Computed values

crystal, system, method, remark, result
clean W(110) surface, "triisobutylaluminium adsorbed on a full inhibitor layer of (dimethylamino)trimethylsilane (bound by SiMe3(NMe2) → SiC5H14N* + ½ H2; 2.0 per nm²), supercell area of 1.48 nm²", transition-state theory on optB88-vdW//r2SCAN+rVV10, not checked against measurements; with estimated vibrations, "molecular desorption activation energy from the local Arrhenius slope at 250 °C 0.94 eV; log10[k_des,mol (s⁻¹)] at 150 °C 8.2; log10[k_des,mol (s⁻¹)] at 250 °C 10.4; log10[k_des,mol (s⁻¹)] at 350 °C 11.8"
bare Ru(0001), "tris(acetylacetonato)ruthenium adsorbed on a full inhibitor layer of aniline (bound by aniline → C6H6N* + ½ H2; 1.9 per nm²), less one molecule per cell,, 1.57 nm² cell", transition-state theory on optB88-vdW//r2SCAN+rVV10, not checked against measurements; with estimated vibrations, "molecular desorption activation energy from the local Arrhenius slope at 250 °C 2.90 eV; log10[k_des,mol (s⁻¹)] at 150 °C -10.5; log10[k_des,mol (s⁻¹)] at 250 °C -3.9; log10[k_des,mol (s⁻¹)] at 350 °C 0.6"
amorphous HfO2 with 6.7 F per nm², "tricarbonyl(trimethylenemethane)ruthenium adsorbed on a full inhibitor layer of butanethiol (bound by BuSH + F* → C4H9S* + HF; 4.2 per nm²), less one molecule per cell,, 1.19 nm² cell", transition-state theory on r2SCAN+rVV10, not checked against measurements; one patch of a glass that a learned potential made; the slab has a lower form; with estimated vibrations, "molecular desorption activation energy from the local Arrhenius slope at 250 °C 0.66 eV; log10 of the prefactor of molecular desorption in s⁻¹ at 250 °C 17.6; log10[k_des,mol (s⁻¹)] at 150 °C 9.6; log10[k_des,mol (s⁻¹)] at 250 °C 11.2; log10[k_des,mol (s⁻¹)] at 350 °C 12.2"
"SiOCH, modeled as methylated amorphous SiO₂ with 2.8 Si-CH₃ and 1.4 OH per nm²", "bis(cyclopentadienyl)nickel adsorbed, supercell area of 1.45 nm²", transition-state theory on r2SCAN+rVV10, not checked against measurements; one patch of a glass that a learned potential made; the slab may have a lower form, "molecular desorption activation energy from the local Arrhenius slope at 250 °C 0.52 eV; log10 of the prefactor of molecular desorption in s⁻¹ at 250 °C 16.4; log10[k_des,mol (s⁻¹)] at 150 °C 10.2; log10[k_des,mol (s⁻¹)] at 250 °C 11.4; log10[k_des,mol (s⁻¹)] at 350 °C 12.2; log10[k_des,mol (s⁻¹)] at 450 °C 12.7"
pristine TiN(100), "Mo(CO)6 adsorbed on a full inhibitor layer of 1,3-dimethylimidazol-2-ylidene (bound by IMe → C5H7N2* + ½ H2; 3.4 per nm²), less one molecule per cell,, supercell area of 1.78 nm²", transition-state theory on optB88-vdW//r2SCAN+rVV10, not checked against measurements; with estimated vibrations, "molecular desorption activation energy from the local Arrhenius slope at 250 °C 1.09 eV; log10[k_des,mol (s⁻¹)] at 150 °C 5.8; log10[k_des,mol (s⁻¹)] at 250 °C 8.4; log10[k_des,mol (s⁻¹)] at 350 °C 10.0"
clean Cu(111) surface, "tricarbonyl(1,3-cyclohexadiene)ruthenium adsorbed on a full inhibitor layer of pyridine (bound by pyridine → C5H4N* + ½ H2; 4.7 per nm²), less one molecule per cell,, supercell area of 1.48 nm²", transition-state theory on optB88-vdW//r2SCAN+rVV10, not checked against measurements; with estimated vibrations, "molecular desorption activation energy from the local Arrhenius slope at 250 °C 0.74 eV; log10[k_des,mol (s⁻¹)] at 150 °C 9.2; log10[k_des,mol (s⁻¹)] at 250 °C 10.9; log10[k_des,mol (s⁻¹)] at 350 °C 12.1"